Formula	Case	Method	Remark	Result
amorphous SiO2 with 4.1 OH per nm²	C atom (in a molecule with no bond to the surface; bonded to 2 H, N and C; one of 2 alike) of intact adsorbed SiMe3(NEt2), coverage 0.69 per nm²	HSE06 ΔSCF on r2SCAN+rVV10 geometries	not checked against measurements; one small patch, and a learned potential made the glass; the surface is metastable, as it has a lower form; at best metastable, as a reacted form is lower	core-level C 1s binding-energy shift (relative to C bonded to 2 H, N and C in gaseous SiMe3(NEt2)) 0.40 eV
clean Ru(0001)	C atom (in C6H5S; bonded to H and 2 C) of reacted PhSH (split into C6H5S (on Ru) and H (on Ru)), coverage = 0.99/nm2	r2SCAN ΔSCF on r2SCAN+rVV10 geometries	not checked against measurements; other products may be lower	core-level C 1s binding-energy shift (relative to C bonded to H and 2 C in gaseous PhSH, 1.39 and 1.40 Å from its heavy neighbours, after adding the adsorbate-free surface's work function) -0.73 eV; initial-state part of the C 1s shift (relative to C bonded to H and 2 C in gaseous PhSH, 1.39 and 1.40 Å from its heavy neighbours, after adding the adsorbate-free surface's work function) 2.19 eV; final-state (screening) part of the C 1s shift (relative to C bonded to H and 2 C in gaseous PhSH, 1.39 and 1.40 Å from its heavy neighbours, after adding the adsorbate-free surface's work function) -2.92 eV